First-principles data

We ran DFT (r2SCAN) on MnRu4AlB2 in P-6m2 and found that its shear modulus of elasticity is 124 GPa and its Young's modulus (Y) is 314 GPa.

When Sr3Cu2Tc3O10 in P-1 is calculated with r²SCAN+U, the shear modulus of elasticity is 66 GPa and the Young's modulus (Y) is 175 GPa.

When MgVMo3N6 in P-6c2 is calculated with DFT-PBEsol, the shear modulus of elasticity is 172 GPa and the Young's modulus (Y) is 424 GPa.

When Ti3Rh5 in Pbam is calculated with DFT (r2SCAN), the shear modulus of elasticity is 76 GPa and the Young's modulus (Y) is 204 GPa.

We ran r²SCAN+rVV10 on ordered CrSeI0.5Br0.5 in Pmm2 and found that its shear modulus of elasticity is 22 GPa and its Young's modulus (Y) is 53 GPa.

We ran DFT-PBEsol on TcMn4Os5 in P4/mmm and found that its shear modulus of elasticity is 182 GPa and its Young's modulus (Y) is 453 GPa.

When GeSb4Te4 in P-3m1 is calculated with r²SCAN+D4, the shear modulus of elasticity is 19 GPa and the Young's modulus (Y) is 46 GPa.

When Ir2Cu2AgZn4Al in R-3m is calculated with r²SCAN+rVV10, the shear modulus of elasticity is 55.9 GPa and the Young's modulus (Y) is 151 GPa.

When Fe6PdCuAl8 in P4/mmm is calculated with DFT (r2SCAN), the shear modulus of elasticity is 70 GPa and the Young's modulus (Y) is 177 GPa.

When half-Heusler LiMgBi is calculated with r²SCAN+rVV10, the shear modulus of elasticity is 26 GPa and the Young's modulus (Y) is 62 GPa.

We ran r²SCAN+rVV10 on TlAg2IO6 in R-3 and found that its shear modulus of elasticity is 36 GPa and its Young's modulus (Y) is 98 GPa.

We ran DFT (r2SCAN) on TiCoPd2 in P4/mmm and found that its shear modulus of elasticity is 96 GPa and its Young's modulus (Y) is 246 GPa.

We ran DFT (r2SCAN) on RaTi2Sb2 in I4/mmm and found that its shear modulus of elasticity is 24 GPa and its Young's modulus (Y) is 61 GPa.

When Cu2O(O2) in P2/c is calculated with r²SCAN+U, the shear modulus of elasticity is 50 GPa and the Young's modulus (Y) is 131 GPa.

We ran r²SCAN+U on V3O5 in P-1 and found that its shear modulus of elasticity is 92 GPa and its Young's modulus (Y) is 241 GPa.

When Ti4MnInGa2 in P4/mmm is calculated with DFT (r2SCAN), the shear modulus of elasticity is 33 GPa and the Young's modulus (Y) is 90 GPa.